| Crystal | Symmetry | Case | Method | Remark | Result |
|---|---|---|---|---|---|
| Y7Ir2Te2 | Imm2, orthorhombic | ε_biax = +1.5% in the (010) plane, all other strains zero | PET-OMAD-S (machine-learned potential) | - | strain energy Es 5.454 meV atom⁻¹; avg. in-plane stress (+ = tension) 2.161 GPa |
| GeCl2F3I | Cmce, orthorhombic | - | MS0 | doubtful: it includes the strain energy of another functional's geometry | ΔEf -1.33 eV per atom |